DFT results

- anti-Ruddlesden-Popper Ca4Sb2O [I4/mmm]: MACE-MPA-0+D3(BJ) (machine-learned potential) lowest Γ-point phonon frequency excluding acoustic modes (imaginary reported as negative) 73.74 cm^-1
- K3Cl2Br [P-3m1, no. 164]: PBE lowest Γ-point phonon frequency excluding acoustic modes (imaginary reported as negative) 76.24 cm^-1, relative permittivity ε_r (electronic contribution, averaged over directions) 2.632, zero-frequency electronic refractive index (directional average) 1.622, birefringence Δn (n_e − n_o) 0.000
- ordered Mg0.5Zn0.5Se [P3m1, no. 156]: SevenNet-0 (machine-learned potential) lowest Γ-point phonon frequency excluding acoustic modes (imaginary reported as negative) 58.11 cm^-1
- ordered In0.8Al0.2As [R3m, no. 160]: PBEsol lowest Γ-point phonon frequency excluding acoustic modes (imaginary reported as negative) 31.32 cm^-1
- KGe2Br5 [I4/mcm, no. 140]: PET-OMat-S (machine-learned potential) lowest Γ-point phonon frequency excluding acoustic modes (imaginary reported as negative) -88.34 cm^-1
- alpha-Zr [P63/mmc]: EAM (force field) lowest Γ-point phonon frequency excluding acoustic modes (imaginary reported as negative) 81.28 cm^-1
- chalcopyrite CuInSe2 [I-42d, no. 122], +1.5% biaxial strain in the (001) plane: PBEsol lowest Γ-point phonon frequency excluding acoustic modes (imaginary reported as negative) 56.64 cm^-1
- Li4SrSe2I2 [P4/mmm, no. 123]: PBEsol lowest Γ-point phonon frequency excluding acoustic modes (imaginary reported as negative) 23.17 cm^-1, relative permittivity ε_r (electronic contribution, averaged over directions) 4.097, zero-frequency electronic refractive index (directional average) 2.024, birefringence Δn (n_e − n_o) 0.042
- HfSnO4 [P-421m]: PBE lowest Γ-point phonon frequency excluding acoustic modes (imaginary reported as negative) 99.13 cm^-1, relative permittivity ε_r (electronic contribution, averaged over directions) 4.594, zero-frequency electronic refractive index (directional average) 2.143, birefringence Δn (n_e − n_o) 0.127
- Ga2AlAs3 [Imm2, no. 44], -0.8% uniaxial strain along [010]: PBE lowest Γ-point phonon frequency excluding acoustic modes (imaginary reported as negative) 74.13 cm^-1
- Ni4N [P-43m, no. 215]: MACE-MPA-0 (machine-learned potential) lowest Γ-point phonon frequency excluding acoustic modes (imaginary reported as negative) 115.7 cm^-1
- ordered PbS0.5Se0.5 [R-3m, no. 166], +3% biaxial strain in the (11-20) plane: PET-OMAD-S (machine-learned potential) lowest Γ-point phonon frequency excluding acoustic modes (imaginary reported as negative) -35.97 cm^-1
- ZnS [P6422, no. 181]: PBE lowest Γ-point phonon frequency excluding acoustic modes (imaginary reported as negative) 55.91 cm^-1
- GaBP2 [P3m1]: revPBE lowest Γ-point phonon frequency excluding acoustic modes (imaginary reported as negative) 118.1 cm^-1
- Ba2ZrTiO6 [P4mm], -2% uniaxial strain along [100]: rigid-ion Morse (force field) (remark: doubtful) lowest Γ-point phonon frequency excluding acoustic modes (imaginary reported as negative) 106.4 cm^-1
- ordered Si0.5Ge0.5 [P3m1, no. 156], +2% biaxial strain in the (0001) plane: Tersoff (force field) lowest Γ-point phonon frequency excluding acoustic modes (imaginary reported as negative) 75.39 cm^-1
- AlB2N2P [Cm, no. 8]: LDA lowest Γ-point phonon frequency excluding acoustic modes (imaginary reported as negative) -36.04 cm^-1
- ScLuO3 [R32, no. 155]: MACE-MPA-0+D3(BJ) (machine-learned potential) lowest Γ-point phonon frequency excluding acoustic modes (imaginary reported as negative) 147.0 cm^-1
- Mn3Co6Ga2Sb [P-3m1, no. 164]: PET-OMat-S (machine-learned potential) lowest Γ-point phonon frequency excluding acoustic modes (imaginary reported as negative) 93.56 cm^-1
- NbSi2 [I4/mmm], on the lattice of WSi2: optB88-vdW lowest Γ-point phonon frequency excluding acoustic modes (imaginary reported as negative) 284.4 cm^-1
- Li2PdAl [F-43m, no. 216]: r2SCAN+rVV10 lowest Γ-point phonon frequency excluding acoustic modes (imaginary reported as negative) 202.0 cm^-1
- Cd3SSeTe [P3m1, no. 156]: r²SCAN lowest Γ-point phonon frequency excluding acoustic modes (imaginary reported as negative) 20.26 cm^-1
- 3R-GaSe, +1.5% biaxial strain in the (0001) plane: PBE+D3(BJ) lowest Γ-point phonon frequency excluding acoustic modes (imaginary reported as negative) 55.18 cm^-1
- dhcp Pd, +3% biaxial strain in the (0001) plane, other dimensions held: PET-OMat-S (machine-learned potential) lowest Γ-point phonon frequency excluding acoustic modes (imaginary reported as negative) 50.03 cm^-1
- InScS3 [P63/mmc]: PBEsol lowest Γ-point phonon frequency excluding acoustic modes (imaginary reported as negative) 41.91 cm^-1
- tetragonal PbTiO3, -2.25% uniaxial strain along [001]: PBE lowest Γ-point phonon frequency excluding acoustic modes (imaginary reported as negative) 95.76 cm^-1, relative permittivity ε_r (electronic contribution, averaged over directions) 6.270, zero-frequency electronic refractive index (directional average) 2.504, birefringence Δn (n_e − n_o) -0.078; vs expt.: unstrained PbTiO3 (P4mm): electronic permittivity = 6.25, refractive index = 2.668 (ceramic, at 633 nm)
- PbGeSi4N8 [I-4]: PET-OMat-S (machine-learned potential) lowest Γ-point phonon frequency excluding acoustic modes (imaginary reported as negative) 121.3 cm^-1
- In2PAs [P3m1]: PBE+D4 lowest Γ-point phonon frequency excluding acoustic modes (imaginary reported as negative) 41.39 cm^-1
- 1T-PtS2, on the lattice of PtSe2: LDA lowest Γ-point phonon frequency excluding acoustic modes (imaginary reported as negative) 256.2 cm^-1
- Ge3Si2C [I-4m2, no. 119]: LDA lowest Γ-point phonon frequency excluding acoustic modes (imaginary reported as negative) 88.03 cm^-1
- ordered AlP0.5Sb0.5 [R3m, no. 160], -1% biaxial strain in the (0001) plane: PBE lowest Γ-point phonon frequency excluding acoustic modes (imaginary reported as negative) 73.87 cm^-1
- Mg3ZnF8 [Pmmm]: LDA lowest Γ-point phonon frequency excluding acoustic modes (imaginary reported as negative) 63.90 cm^-1